{"compound": "TiSi2-type RuAl2", "system": "[100] axis strained uniaxially by +2%", "method": "r²SCAN", "maximum first-shell Ru–neighbour separation r_max [Å]": 2.762, "average strain perpendicular to the loading direction [%]": -0.382}